{"compound": "beta-Si₃N₄", "system": "P-on-N substitution (P_{N}), N site, CN = 3 (Si), d_avg = 1.73 Å, M = 0 μB (q = +2), 1 μB (q = +1)", "method": "r2SCAN meta-GGA", "remark": "one charge is never the lowest (negative U); such values missed their lab check", "relaxation energy (charge +2, from the geometry of charge +1) [eV]": 1.36, "Huang Rhys factor (charge +2, from the geometry of charge +1)": 21, "effective phonon energy (charge +2, along the +2/+1 configuration coordinate) [meV]": 59, "relaxation energy (charge +1, from the geometry of charge +2) [eV]": 2.04, "Huang Rhys factor (charge +1, from the geometry of charge +2)": 64, "effective phonon energy (charge +1, along the +2/+1 configuration coordinate) [meV]": 29}
{"compound": "m-HfO₂", "system": "Be-on-Hf substitution (Be_{Hf}), overall spin moment 0 μB when the defect charge is 0, 1 μB when it is -1, metastable arrangement when it is -1", "method": "HSE06 hybrid DFT", "remark": "it has rearranged away from the named sites; the same atoms are lower as another defect; one charge is never the lowest (negative U); from an extrapolated curve; such values missed their lab check", "relaxation energy (charge 0, from the geometry of charge -1) [eV]": 3.04}
{"compound": "diamond cubic Si", "space_group": "Fd-3m", "system": "Au on Si's site next to Sb on Si's site, net spin 2 μB at charge 0 and 1 μB at charge -1", "method": "r2SCAN meta-GGA", "remark": "the spin is unsure; such values missed their lab check", "relaxation energy (charge 0, from the geometry of charge -1) [eV]": 0.13, "Huang Rhys factor (charge 0, from the geometry of charge -1)": 10, "effective phonon energy (charge 0, along the 0/-1 configuration coordinate) [meV]": 13, "relaxation energy (charge -1, from the geometry of charge 0) [eV]": 0.11, "Huang Rhys factor (charge -1, from the geometry of charge 0)": 8.4, "effective phonon energy (charge -1, along the 0/-1 configuration coordinate) [meV]": 13}